Computed values

Ba4CaCl10 (No. 166) | HSE06 | theoretical bandgap: 6.45 eV